Computed values

SnCl$_{4}$ in P2/c by GLLB-SC → theoretical band gap E$_{g}$ 4.46 eV
TiOF in R-3m, +1% biaxial strain in the (0001) plane, other dimensions held by AM05 → net spin moment 0.33 μB per atom
TiS$_{2}$, free-standing 2D crystal, in the TiSe$_{2}$ lattice by GGA-PBEsol → theoretical band gap E$_{g}$ 0.25 eV
CoRu$_{3}$ in R$\bar{3}$m by GGA-PBEsol → atomic volume 12.7 Å^3/atom